GGA-PBEsol gives InAl<sub>2</sub>P<sub>3</sub> (space group Imm2) (+2.4% biaxial strain in the (001) plane) a largest In–ligand distance in the first coordination shell of 2.564 Å and a strain perpendicular to the (001) plane of -2.623 %.

PET-OMAD-S (machine-learned potential) gives RbIrS<sub>2</sub> (space group R-3m) (remark: without LO-TO splitting) an ω<sub>max</sub>(Γ) of 342 cm⁻¹.

HSE06 hybrid DFT gives CuPS (space group Pnma) (remark: doubtful) a computed electronic band gap of 0.55 eV.

mBEEF gives WTi2Si6 (space group C222) (on the lattice of WMo2Si6) a density of states within about 0.2 eV of the Fermi energy of 0.270 states/eV per atom.